tetragonal ordered Rb₂Te₀.₅Se₀.₅ (space group No. 123) / r2SCAN meta-GGA / formation energy -1.23 eV per atom
rhombohedral ordered Si₀.₅Sn₀.₅ (space group No. 166) / LAK / volume 28.3 Å³ per atom
rock-salt BaO, (001) biaxial strain, ε = -1.2% / HSE06 hybrid DFT / computed smallest direct gap 3.167 eV; vs experiment: unstrained BaO (NaCl type, Fm-3m): smallest direct gap 3.98 eV (single crystal, 2 K, direct gap at X point)
rhombohedral As2 Cd1 Li2 Zn1 (space group No. 160) / DFT-LDA / elastic constant C33 121.3 GPa / elastic constant C44 37.12 GPa / Poisson's ratio (Hill average) 0.238 / longitudinal speed of sound in a polycrystal 4.653 km/s / transverse speed of sound in a polycrystal 2.729 km/s / elastic Debye temperature 342.9 K